crystal & method & remark & Be–V pair migration energy (Rh sites) [eV] & migration barrier of the Be interstitial or interstitialcy [eV] \\
\hline
Be diffusion in bulk fcc Rh & DFT (r2SCAN) & this method missed its lab check & 1.21 & 2.32 \\